PBEsol predicts that a (10-11)-oriented Fe₂Ni surface (space group P-3m1, #164) (slab thickness = 4.0 Å) has a surface formation energy of 2.4 J/m2. LDA predicts that the (11-20) surface of SnGe (space group P63/mmc) (6.2 Å film) (remark: doubtful: it includes the strain energy of another functional's geometry) has a surface formation energy of 0.7 J/m2. LDA gives a (010)-oriented m-ZrO₂ surface (slab thickness = 10.5 Å) (remark: doubtful: it includes the strain energy of another functional's geometry) a surface formation energy of 2.7 J/m2. In experiments on ZrO2 (monoclinic, P21/c), the mean surface energy is 2.9 J/m² (surface enthalpy, hydrated surface, averaged over facets, calorimetry on nanoparticles). LDA predicts that a (100)-oriented AuGa surface (space group Pnma, #62) (slab thickness = 6.2 Å) (remark: doubtful: it includes the strain energy of another functional's geometry) has a surface formation energy of 1.1 J/m2. PBEsol gives a (10-10)-oriented Hf₂TiC₃ surface (space group P-3m1, #164) (slab thickness = 5.5 Å) a surface formation energy of 4.1 J/m2. PET-MAD-S 1.6 (machine-learned potential) gives the (100) surface of Al5P3As2 (space group Imm2) (5.9 Å film) a surface formation energy of 1.0 J/m2. revPBE gives a (010)-oriented IrMoO₅ surface (space group Amm2, #38) (slab thickness = 3.9 Å) (remark: doubtful: it includes the strain energy of another functional's geometry) a surface formation energy of 0.3 J/m2. r²SCAN gives a (110)-oriented Heusler VMn₂Al surface (space group Fm-3m, #225) (slab thickness = 6.1 Å) (remark: doubtful) a surface formation energy of 1.9 J/m2. revPBE predicts that a (100)-oriented matlockite-type SrFBr surface (space group P4/nmm, #129) (slab thickness = 6.3 Å) (remark: doubtful: it includes the strain energy of another functional's geometry) has a surface formation energy of 0.3 J/m2. r²SCAN predicts that a (001)-oriented GaNbO₄ surface (space group C2/m, #12) (slab thickness = 18.9 Å) (remark: doubtful: it includes the strain energy of another functional's geometry) has a surface formation energy of 0.7 J/m2. PBE gives the (11-20) surface of GaAlPSb (space group R3m) (6.2 Å film) a surface formation energy of 0.5 J/m2. r²SCAN+D3(BJ)-ATM predicts that a (110)-oriented ordered Mg₀.₂Zn₀.₈O surface (space group I4/mmm, #139) (slab thickness = 4.3 Å) (remark: doubtful: it includes the strain energy of another functional's geometry) has a surface formation energy of 1.0 J/m2. PBE predicts that a (110)-oriented zinc-blende ZnSe surface (slab thickness = 10.0 Å) has a surface formation energy of 0.3 J/m2. Experimentally, it has a surface energy of 0.6 J/m² ((110) face, fracture energy, fracture experiments). r²SCAN gives a (110)-oriented zinc-blende AlP surface (slab thickness = 9.7 Å) a surface formation energy of 1.0 J/m2. MACE-MPA-0 (machine-learned potential) predicts that a (10-10)-oriented Mn₃Ir surface (space group P6₃/mmc, #194) (slab thickness = 4.5 Å) has a surface formation energy of 2.4 J/m2. PBEsol+D3 predicts that a (11-20)-oriented ordered Ga₀.₅Al₀.₅N surface (space group P3m1, #156) (slab thickness = 7.9 Å) (remark: doubtful: it includes the strain energy of another functional's geometry) has a surface formation energy of 2.5 J/m2.